Task: estimate the transition-state theory on HSE06-D3(BJ)//r2SCAN+rVV10 result for the reaction GeCl4(g) → GeCl3* + Cl* (dissociative adsorption) at two neighbouring top atoms (bare Si and bare Si) on H/Si(111) surface, H-covered everywhere but the reaction site (1.15 nm² surface cell) (remark: r2SCAN+rVV10 missed its lab check on barriers).
Answer: log10 of the rate in s⁻¹ per unoccupied site for gas-phase reactant at 1 Torr crossing the barrier at 600 °C 4.2, log10 of the rate in s⁻¹ per unoccupied site for gas-phase reactant at 1 Torr crossing the barrier at 800 °C 4.0, log10 of the rate in s⁻¹ per unoccupied site for gas-phase reactant at 1 Torr crossing the barrier at 1000 °C 3.9, common logarithm of the rate constant in s⁻¹ for the adsorbed reactant to cross the barrier at 400 °C 11.6, common logarithm of the rate constant in s⁻¹ for the adsorbed reactant to cross the barrier at 600 °C 11.9 and common logarithm of the rate constant in s⁻¹ for the adsorbed reactant to cross the barrier at 800 °C 12.1

Q: What does transition-state theory on rev-vdW-DF2//r2SCAN+rVV10 give for the etch step (*O)2Si(OH)2 + H3PO4(g) → (*O)Si(OH)2(OPO(OH)2) + *OH (H3PO4 breaking the Si-O back bond) on α-quartz SiO2(0001) with 9.7 geminal silanols per nm² (1.44 nm² cell) (remark: r2SCAN+rVV10 missed its lab check on barriers)?
A: The log10 of the forward rate per vacant site (s⁻¹) from the gas at a reactant partial pressure of 1 Torr and 250 °C is -10.3, the log10 of the forward rate per vacant site (s⁻¹) from the gas at a reactant partial pressure of 1 Torr and 600 °C is -6.5, the log10 of the rate constant in s⁻¹ for passage from the adsorbed state through the TS at 25 °C is -20.1, the log10 of the rate constant in s⁻¹ for passage from the adsorbed state through the TS at 250 °C is -6.6 and the log10 of the rate constant in s⁻¹ for passage from the adsorbed state through the TS at 600 °C is 0.5.